Simulation summary

With transition-state theory on rev-vdW-DF2//r2SCAN+rVV10 (no better than guessing on published processes), we obtain for the initial uptake of MoF6 with no inhibitor on bare Cu(111) versus amorphous Si3N4 with 4.3 NH2 and 4.3 NH per nm² (precursor at 10 Pa) (remark: this method missed its lab check on sticking probabilities; first steps on ideal surfaces, not a film's selectivity; one patch of a glass that a learned potential made; the limits are for a further step that takes 1 s or no time; the slab has a lower form; this approach missed its lab check on selectivity) a lower bound on the base-10 logarithm of the uptake rate on Cu(111) relative to Si3N4 at 250 °C of -16.3, a lower bound on the base-10 logarithm of the uptake rate on Cu(111) relative to Si3N4 at 400 °C of -14.8, a lower bound on the base-10 logarithm of the uptake rate on Cu(111) relative to Si3N4 at 550 °C of -13.9, an upper limit of log10(R_Cu(111)/R_Si3N4) for uptake at 250 °C of -5.5, an upper limit of log10(R_Cu(111)/R_Si3N4) for uptake at 400 °C of -3.8 and an upper limit of log10(R_Cu(111)/R_Si3N4) for uptake at 550 °C of -2.7.